Computed values

PBEsol (partly with r2SCAN force constants) + T-matrix and Boltzmann transport run on wurtzite ZnO, substitutional scandium on the zinc site, charge state +1, free-carrier scattering neglected, defect concentration 1 × 10²⁰ cm⁻³ (remark: the same calculation in r2SCAN missed its lab check on dopants that give free carriers; the defect's scattering is probably a little low) finished: average phonon-defect scattering rate at 1.5 THz due to force-constant changes only = 1.4 ns⁻¹, average phonon-defect scattering rate at 2 THz due to force-constant changes only = 5.0 ns⁻¹, average phonon-defect scattering rate at 3 THz due to force-constant changes only = 15 ns⁻¹, average phonon-defect scattering rate at 4 THz due to force-constant changes only = 10 ns⁻¹
HSE06 on r2SCAN geometries run on amorphous In-Zn oxide (In:Zn = 1:3), In atom (bonded to 6 O; 2.30 Å from the defect) at interstitial H (charge -1; as a hydroxyl; nearest metals In at 2.3 Å, Zn at 2.4 Å, Zn at 2.6 Å, In at 2.7 Å and Zn at 2.7 Å) (remark: such values missed their lab check, which had only other elements; a learned potential made the glass; it may ionize in a larger cell; metals trap two of the electrons, and in HSE06 such forms are almost never as stable as charge +1) finished: ¹¹⁵In quadrupole coupling C_Q (eQV_zz/h) = -89 MHz
ωB97X-D3(BJ) run on first-order saddle point for formation of TiBr3 and HBr from TiBr4 and atomic H via gas-phase abstraction, via the spin-doublet route finished: breaking Ti–Br bond length = 2.32 angstrom, Mayer bond order of the breaking Ti–Br bond = 1.13, bond-forming H···Br distance = 2.01 angstrom, Mayer bond order of the forming H-Br bond = 0.23
ωB97M-V//r2SCAN+rVV10 run on δ-ZnCl2(100), reaction Zn(HCOO)* + Cl* → Zn vacancy + ZnCl(HCOO)(g) at a top Zn atom (originally bonded to 4 Cl), 1.82 nm² cell (remark: not checked against measurements) finished: etch product desorption energy = 2.80 eV
optB88-vdW//rev-vdW-DF2 run on surface dissociation of NO* to N* + O* on Mo(110) precovered by oxygen (10.7 atoms nm⁻²), lateral cell area: 1.12 nm² (remark: the same calculation in rev-vdW-DF2 missed its lab check on clean surfaces' barriers; the layer rearranges into a higher form than its reference, and a lower one may exist; the layer has a lower arrangement that the search missed; the barrier may be too high, as the path starts above the reactants' lowest state; no saddle was found on the path) finished: E_max(proposed path) − E(adsorbed reactant) = 0.35 eV, highest energy on the proposed pathway, referenced to products adsorbed on separate slabs = 3.49 eV
r2SCAN+rVV10 run on dried amorphous SiO2, with strained, exposed Si and 1.4 free OH per nm², reaction O-H* + RuO4 → O-RuO3(OH)*, 1.45 nm² cell (remark: this method missed its lab check on barriers; one patch of a glass that a learned potential made; the slab has a lower form) finished: activation barrier relative to the adsorbed state = 1.49 eV, transition-state energy referenced to the reactants at infinite separation = 0.61 eV
HSE06 on r2SCAN+rVV10 geometries run on unsupported 6-cation-layer (001) slab cleaved from ferroelectric o-HfO2 (Pca21), polar axis ∥ c, H2O adsorbed on both sides (1 per side per 26 Å² cell), the positive side losing 1 H⁺ per cell to the negative side (remark: this method missed its lab check; sensitive to the arrangement of H; the k-mesh can miss a band edge) finished: IP (bulk VBM, P⁺ surface) = 7.69 eV, ionisation energy from the bulk band edge (polarisation's negative face) = 6.40 eV
optB88-vdW//rev-vdW-DF2 run on H2* dissociation to 2 H* on acac/Ru(0001) at 1.9 acac/nm², 1.59 nm² cell, acac: acetylacetonate (remark: the same calculation in rev-vdW-DF2 missed its lab check on clean surfaces' barriers; an adsorbed state may be short-lived) finished: activation energy from the adsorbed reactant = 0.13 eV
PBE0-D3(BJ)//ωB97X-D3(BJ) run on gas-phase dissociative ionization e⁻ + HNEt2 → NEt2⁺ (rearranged) + H + 2 e⁻, parent molecule: diethylamine finished: thermodynamic threshold energy at 0 K = 8.95 eV
DD-PBE0 run on substitutional nitrogen impurity (N_O) in amorphous In-Ga-Zn-O of composition In:Ga:Zn = 2:3:1, averaged across sites (remark: a learned potential made the glass; not checked against measurements, and a related check on crystals missed; a single hole may be bound too weakly) finished: donor ionization energy (+1/0) = 1.34 eV, (0/−1) defect level below the bottom of the conduction band = 1.58 eV, (+1/0) defect level above the top of the valence band = 2.32 eV, acceptor ionization energy (0/−1) = 2.07 eV
rev-vdW-DF2 run on surface reaction Ir(PF3)2_ads → Ir(PF3)_ads + PF3_ads over Ir(111) (remark: this method puts whole depositions too far uphill) finished: ΔE_rxn (species adsorbed separately) = 0.03 eV
r2SCAN run on amorphous phase of In-Ga-Zn-O with 3:2:1 cation stoichiometry, O atom (bonded to 4 In; 3.91 Å from the defect) at an O vacancy (charge 0; the missing O was bonded to 2 In and 2 Ga; nearest metals In at 2.1 Å, In at 2.1 Å, Ga at 2.1 Å, Ga at 2.4 Å and In at 3.5 Å) (remark: not checked against measurements; a learned potential made the glass; with the core hole its sign may differ) finished: O 1s BE shift (initial state only) vs. mean O BE of the defect-free film = -0.53 eV, O 1s binding energy shift in the initial-state approximation, relative to the same atom without the defect = -0.07 eV
DLPNO-CCSD(T)/CBS//B3LYP-D4 plus ωB97M-V/SMD solvation run on the aqueous cleavage of the B-F bond of [B(OH)2F-F]⁻ by water, 3 further explicit waters, in pure water, dissociative path (remark: this method missed its lab check) finished: Gibbs energy change ΔG for forming the prereaction complex from the separated reactants at 25 °C = 14.5 kJ mol⁻¹, Gibbs energy of the first transition state relative to the separated reactants (B-F breaks, 25 °C) = 62.8 kJ/mol, intermediate-state free energy ΔG measured from the separate reactants at 25 °C (bond ruptured, nothing bound in its place) = 27.9 kJ mol⁻¹, ΔG of TS2 vs. separated reactants (B–O formation, 25 °C) = 64.4 kJ mol⁻¹, ΔG of the product complex vs. separated reactants (25 °C) = 39.3 kJ mol⁻¹
transition-state theory on HSE06-D3(BJ)//r2SCAN+rVV10 run on β-Si3N4(0001) with 6.0 NH2 and 6.0 NH per nm², etch step (*N)2(*NH)SiH + HF(g) + H2O(g) → (*N)2SiHF···*NH2 + H2O(g) (HF adding across the Si-N back bond (to *NH), with H2O as the proton's relay), 1.50 nm² cell (remark: r2SCAN+rVV10 missed its lab check on barriers; the products lie above the transition state) finished: decadic logarithm of the barrier-crossing rate constant in s⁻¹ from the adsorbed state at 25 °C = -1.2, decadic logarithm of the barrier-crossing rate constant in s⁻¹ from the adsorbed state at 250 °C = 4.4, decadic logarithm of the barrier-crossing rate constant in s⁻¹ from the adsorbed state at 600 °C = 7.4
scalar-relativistic MP2 run on isolated neutral Fe–Hg atom pair, lowest electronic state found, classical scattering, repulsive part of the potential, vs. center-of-mass energy (remark: not checked against measurements; less sure, as one determinant describes the pair poorly) finished: diffusion cross-section Q⁽¹⁾ at E = 100 eV = 4.64 Å², diffusion cross-section Q⁽¹⁾ at E = 300 eV = 2.88 Å²
HSE06 on r2SCAN geometries run on non-crystalline In-Zn oxide of metal composition In:Zn = 5:1, O atom (bonded to 3 In and 1 Zn; 2.61 Å from the defect) at an O vacancy holding two H (charge 0; as two H on metals; the missing O was bonded to 3 In; nearest metals In at 2.0 Å, In at 2.1 Å, In at 2.3 Å, In at 2.8 Å and In at 3.3 Å) (remark: such values missed their lab check; a learned potential made the glass) finished: ¹⁷O QCC (C_Q) = 2.53 MHz
r2SCAN run on NiSi (space group Pnma), interstitial fluorine atom, in equilibrium with F2 at 1 bar, compound phases excluded (remark: not checked against measurements) finished: log₁₀ solubility of F (F/host atomic ratio) at 100 °C = -12.0, log₁₀ solubility of F (F/host atomic ratio) at 400 °C = -8.5, log₁₀ solubility of F (F/host atomic ratio) at 800 °C = -6.7
B3LYP-D4/C-PCM run on second transition state in the aqueous oxidation of the Si-Si bond of SiH(OSiH3)2-SiH3 (a cluster model of silicon's native oxide) by H2O2, 3 further explicit waters, etchant at 1 mol/L, multistep oxidation; at this point: Si-O forms, Si-Si breaks, O-O breaks and H transfer finished: length of the Si–Si bond to the leaving group = 2.437 angstrom, magnitude of the imaginary vibrational frequency = 486 cm^-1
r2SCAN+rVV10 run on perovskite-type SrTiO3 in which lanthanum replaces 1 of the strontium atoms and aluminum replaces 1 of the titanium atoms in 4 formula units, lowest-energy configuration found, (110) film under +2% biaxial strain, space group P1, pseudocubic axes with a ≤ b (remark: this method missed its lab check; functionals disagree on how polar it is; for one orientation of the dopants; the cell is polar, so this may be a frozen ferroelectric's response; r2SCAN+rVV10 missed a lab check of how strain shifts anatase's soft mode; omits the quantum motion that keeps real SrTiO3 non-polar) finished: polar soft-mode frequency ωSM along a = 77 cm^-1, polar soft-mode frequency ωSM along b = 68 cm^-1, wavenumber of the soft transverse optical phonon polarised along c = 112 cm^-1, proportion of the ionic dielectric response along a arising from the soft phonon = 0.55, relative contribution of the soft mode to the lattice dielectric constant along b = 0.10, c-axis soft-mode contribution normalized to the c-axis ionic dielectric constant = 0.66
PBEsol on r2SCAN+rVV10 geometries run on proton bound to O at the 180° domain wall on (100) in tetragonal BaTiO3, a and b fixed to the SrTiO3 lattice, q = +1, defect site (0.5, 0.5, 0) in the paraelectric reference cell, 65 Å² of wall per defect, wall kept planar as it moves (remark: not checked against measurements) finished: barrier to domain-wall motion in the defect-free reference, same wall area = 0.307 eV
LAK on r2SCAN geometries run on amorphous phase of In-Ga-Zn-O with 2:1:1 cation stoichiometry, In atom (bonded to 6 O at 2.10 to 2.40 Å), pristine, quenched model 4 (remark: such values missed their lab check, which had only other elements; a learned potential made the glass) finished: ¹¹⁵In quadrupole coupling C_Q (eQV_zz/h) = -83 MHz
r2SCAN-D4//PBE0-D3(BJ) run on the gas-phase reaction V(OiPr)4 + H2O → V(OH)(OiPr)3 + iPrOH (remark: not checked against measurements) finished: ΔH_298K for the reaction = 16.4 kJ mol⁻¹
LAK + Boltzmann transport with a constant mean free path run on NbBe12 (space group I4/mmm), r²SCAN geometry (remark: the same calculation in r2SCAN missed its lab check) finished: Hall carrier density at 295 K from the absolute value of the average Hall coefficient = 1.18 ×10²² cm⁻³, Hall mobility at 295 K normalized to a 1 nm mean free path = 3.31 cm²/(V s)
optB88-vdW//r2SCAN+rVV10 run on a-Al2O3 with a surface OH coverage of 7.2 per nm², MoO2Cl2 adsorbed on a full inhibitor layer of benzenethiol (bound by PhSH + OH* → C6H5S* + H2O; 2.7 per nm²), slab cell with a surface area of 1.11 nm² (remark: not checked against measurements; one patch of a glass that a learned potential made; the slab has a lower form) finished: molecular adsorption energy (negative if bound) = -1.25 eV